Crystal; Space group; System; Method; Result
Ba₂TiRuO₆ (barium titanium ruthenium oxide); P4/mmm; (001) biaxial strain, ε = -1.5%; PBEsol; V/N 12.3 A^3/atom
Ce2SnSiO8; I-4m2; -; SevenNet-0 (machine-learned potential); lowest ω_opt(Γ) (< 0 if imaginary) 77.26 cm⁻¹
SiO2; Fd-3m; +2.4% uniaxial strain along [001]; non-SCC DFTB (tight binding); "strain-induced change in total energy 2.557 meV per atom; tension-positive uniaxial stress 2.174 GPa"
CuV₄O₁₁ (copper vanadium oxide); Cm; -; PBE+U; V/N 12.3 A^3/atom